crystal  space group  method  remark  formation energy [eV per atom]
CrFe2Ru  I-4m2  DFT (PBEsol)  doubtful  0.07